First-principles data

1. GaRh<sub>5</sub>S<sub>8</sub> (space group F-43m): DFT-r2SCAN ω<sub>p</sub> 0.96 eV, RMS Fermi velocity 1.13 ×10⁵ m/s, ρ<sub>0</sub> × λ 67.7 ×10⁻¹⁶ Ω m², degree of spin polarization of the current -100 %
2. LaIr<sub>2</sub>SnAs (space group P4/nmm): DFT-r2SCAN ω<sub>p</sub> 3.54 eV, RMS Fermi velocity 5.57 ×10⁵ m/s, ρ<sub>0</sub> × λ 22.7 ×10⁻¹⁶ Ω m², smallest intraband plasma frequency 2.52 eV, maximum plasma energy ħω_p 3.96 eV, ρ × λ (best axis) 18.2 ×10⁻¹⁶ Ω m²
3. ScFeGa<sub>5</sub> (space group P4/mmm): DFT-r2SCAN ω<sub>p</sub> 3.15 eV, RMS Fermi velocity 4.92 ×10⁵ m/s, ρ<sub>0</sub> × λ 25.7 ×10⁻¹⁶ Ω m², smallest intraband plasma frequency 2.96 eV, maximum plasma energy ħω_p 3.49 eV, ρ × λ (best axis) 20.1 ×10⁻¹⁶ Ω m²
4. InGa<sub>2</sub> (space group Cmmm): DFT-r2SCAN ω<sub>p</sub> 9.39 eV, RMS Fermi velocity 13.4 ×10⁵ m/s, ρ<sub>0</sub> × λ 7.88 ×10⁻¹⁶ Ω m², smallest intraband plasma frequency 8.73 eV, maximum plasma energy ħω_p 9.78 eV, ρ × λ (best axis) 7.42 ×10⁻¹⁶ Ω m²